DFT results

Crystal, Symmetry, Functional, Result
NH4GaSiO4, Pna21, r2SCAN, "m*_DOS,e 0.46 m_e; hole density-of-states effective mass 20.73 m_e; closest approach in energy of the next band to the lowest conduction band in the vicinity of the CBM 1.54 eV; electron effective mass in the lightest direction 0.45 m_e; maximum directional electron effective mass 0.47 m_e; splitting between the spin-up and spin-down conduction band minima 0.00 eV"
Mg4Se3S, R3m, "r2SCAN+rVV10, without spin-orbit coupling, at 300 K", "m*_DOS,e 1.56 m_e; hole density-of-states effective mass 2.97 m_e"
K4TeO5, "P-1, #2", r2SCAN, "m*_DOS,e 0.50 m_e; hole density-of-states effective mass 8.41 m_e; closest approach in energy of the next band to the lowest conduction band in the vicinity of the CBM 1.63 eV; electron effective mass in the lightest direction 0.46 m_e; maximum directional electron effective mass 0.57 m_e; splitting between the spin-up and spin-down conduction band minima 0.00 eV"
NaGa3(SeO4)2F6, "R-3m, #166", "a calculation of effective masses (r2SCAN on HSE06's structure, without spin-orbit coupling)", "m*_DOS,e 0.56 m_e; hole density-of-states effective mass 16.65 m_e; average hole effective mass 8.63 m_e; closest approach in energy of the next band to the lowest conduction band in the vicinity of the CBM 1.62 eV; electron effective mass in the lightest direction 0.53 m_e; maximum directional electron effective mass 0.66 m_e"